DFT results

HSE06 hybrid DFT gives AlSiP (P3m1) a Nv*K* for holes (HSE06) of 1.8, a mh* in the lightest direction (HSE06) of 0.49 mₑ, a HSE06 minimum direct VB1–VB2 splitting near the VBM of 0.03 eV, an assured hole Fermi surface complexity factor (HSE06) of 1.8 and an assured valence-band density of states effective mass at the HSE06 level of 1.08 mₑ.
HSE06 hybrid DFT gives Al2N4SnZn (I-42m) a Nv*K* for holes (HSE06) of 3.0, a mh* in the lightest direction (HSE06) of 0.96 mₑ, a largest eigenvalue of the HSE06 hole effective mass tensor of 1.29 mₑ, a HSE06 minimum direct VB1–VB2 splitting near the VBM of 0.01 eV, an assured hole Fermi surface complexity factor (HSE06) of 3.0 and an assured valence-band density of states effective mass at the HSE06 level of 2.20 mₑ.